Computed values

crystal, symmetry, system, theory, remark, result
amorphous GeSe2, -, "reaction Ge-Se + H2S → Ge-SH + H-Se of one molecule with one Ge-Se bond, at one 2.39 Å bond picked as typical, with the attacked Ge bonded to 4 Se, and the leaving Se to 2 Ge at an angle of 80° to the bond, in the product", r²SCAN+rVV10, a learned potential made the glass, Bader charge of the attacked Ge 1.08 e; Bader charge of the leaving Se -0.15 e; Bader charge of the molecule's S -0.39 e; Bader charge of the transferred H -0.06 e
4H-SiC, P63mc, "vanadium (V, which isn't a vacancy) on Si's site next to a vacancy of Si, in its lowest form at each charge", DD-r²SCAN, the spin is unsure; not checked against measurements, "lowest principal value of the elastic dipole (positive if it expands the crystal) (charge -3, Fermi level at the valence band top) 7.0 eV; middle principal value of the elastic dipole (positive if it expands the crystal) (charge -3, Fermi level at the valence band top) 11.3 eV; highest principal value of the elastic dipole (positive if it expands the crystal) (charge -3, Fermi level at the valence band top) 14.1 eV"
aqueous cleavage of the Si-O bond of Si(C(CH3)3)(CH3)2-OSiH3 (a cluster model of a silylated oxide or low-k film) by F⁻, -, "3 further explicit waters, etchant at 1 mol/L, associative path", LC-ωPBE-D3(BJ)/SMD//B3LYP-D4, this method missed its lab check; the change with temperature is unreliable, "log10 of the Eyring rate per bond in s⁻¹ (80 °C, 1 mol/L of etchant) -6.9"
cubic aluminum, Fm-3m, "Ti randomly substituted for Al, 12.0 per 100 lattice sites", PBEsol, -, shortest distance from Ti to the nearest Ti 2.75 Å; shortest distance from Ti to the nearest Al 2.71 Å; shortest distance from Al to the nearest Al 2.70 Å
CoCp(CO)2 adsorbed on bare wurtzite ZnO(10-10), -, "coverage 0.75 per nm², intact", ωB97M-V//r²SCAN+rVV10, not checked against measurements, adsorption energy (negative if bound) -1.92 eV
orthorhombic dinickel silicide, Pnma, "potassium at the nickel position (K_Ni), the lowest of the inequivalent sites", optB86b-vdW on r²SCAN geometries, not checked against measurements, solution energy (against bulk K and bulk Ni) 5.80 eV
hydroxylated α-Al2O3(0001) surface with 15.3 bridging OH groups per nm², -, "band of the symmetric N-C stretch of CH3 bonded to N (mixed with the bend of OH bonded to two Al; rock of CH3 bonded to N; one mode per cell) at the reacting site after the step O-H* + SiMe2(NMe2)2 → O-SiMe2(NMe2)* + HNMe2, 1.4 nm² cell", r²SCAN+rVV10, the product may have lower forms, mean length of the stretching bonds 1.456 Å; Cartesian force constant between the bond's two atoms (along the bond) 20.2 eV/Å²; share of the named motion in the band 41 %
antipolar orthorhombic (Pbca) Hf0.5Zr0.5O2 co-doped with 6.25 cat.% Y and 3.12 cat.% W, -, "stress-free, one quasi-random Zr15Hf14Y2WO64 cell", HSE06 on r²SCAN+rVV10 geometries, not checked against measurements, highest filled level relative to the polar Pca21 phase's (aligned at the anions) -0.13 eV; lowest empty level relative to the polar Pca21 phase's (aligned at the anions) -0.08 eV
hydroxylated anatase TiO2(001) slab with 4.7 terminally bound OH per nm² of surface, -, "surface Ti atom (bonded to 5 O, and to Cl of the adsorbate; 1.6 Å below the adsorbate-free surface's top heavy atom; one of 2 alike) beside intact adsorbed SiCl4, coverage 0.78 per nm²", HSE06 ΔSCF on r²SCAN+rVV10 geometries, "its lab check passed, but had no case like this; the real surface's full reconstruction is left out; less sure for a transition metal in a compound", core-level Ti 2p3/2 binding-energy shift (relative to the substrate's own line) -0.10 eV
hexagonal vanadium aluminum carbide, P6_3/mmc, interstitial cadmium (Cd_i) diffusion, RPBE on r²SCAN geometries, not checked against measurements, migration barrier (within the (001) plane) 0.32 eV; upper bound on the migration barrier (in all three dimensions) 7.55 eV; solution energy at the highest saddle (against bulk Cd) 4.88 eV
the reactant complex of the gas-phase protolysis Hf(NH2)2F2 + NH3 → Hf(NH2)3F + HF, -, singlet, ωB97M-V//ωB97X-D3(BJ), not checked against measurements, enthalpy at 298 K relative to the separated reactants -79.4 kJ/mol
amorphous oxide of In and Ga in the atomic ratio 2:1, -, "O atom (bonded to 2 In and 2 Ga; 3.51 Å from the defect) at an O vacancy (charge 0; the missing O was bonded to 4 In; nearest metals In at 1.8 Å, In at 1.9 Å, In at 2.4 Å, In at 2.5 Å and Ga at 3.5 Å)", HSE06 on r²SCAN geometries, "such values missed their lab check; a learned potential made the glass; the sign means little, as η is near 1", quadrupole coupling C_Q of ¹⁷O -2.97 MHz